Simulation summary

Crystal & Space group & Theory & Modulus of rigidity [GPa] & E-modulus [GPa] & Poisson's ratio (μ) & Volumetric mass density [g/cm3] & K [GPa] & A$_{U}$ \\
\hline
Ni$_{5}$B$_{16}$ & Pmma & r²SCAN & 164 & 404 & 0.23 & 5.03 & 253 & 0.03 \\
C$_{5}$H$_{4}$N$_{2}$O$_{5}$Sr & P2$_{1}$/c & r2SCAN+rVV10 & 21.8 & 57.2 & 0.31 & 2.61 & 47.0 & 2.1 \\
BaNiSn$_{6}$ & R$\bar{3}$m & r²SCAN & 22.2 & 58.7 & 0.32 & 6.67 & 54.2 & 3.4 \\
MgIrAl & P$\bar{6}$2m & r²SCAN & 42.1 & 114 & 0.35 & 8.30 & 131 & 0.22 \\
Y$_{3}$NiAl$_{3}$Ge$_{2}$ & P$\bar{6}$2m & r²SCAN & 62.3 & 153 & 0.23 & 5.28 & 92.0 & 0.68 \\
SrMg$_{2}$SnGe & I4mm & r²SCAN & 28.6 & 71.1 & 0.24 & 4.23 & 46.2 & 0.22 \\
NbMo3Fe8 & P3m1 & r²SCAN & 108 & 275 & 0.27 & 8.65 & 199 & 0.03 \\
cubic Laves phase NaAu$_{2}$ & - & r²SCAN & 30.9 & 82.5 & 0.34 & 11.5 & 83.9 & 0.48 \\